Computed values

formula & symmetry & system & theory & result \\
\hline
Co2PdAl3 & P4/mmm & (110) surface, 4.0 Å film & SevenNet-l3i5 (machine-learned potential) & surface energy 1.67 J/m² \\
Cs$_{2}$K$_{2}$SnGeF$_{12}$ & C2 & - & PBEsol & calculated band gap 5.41 eV \\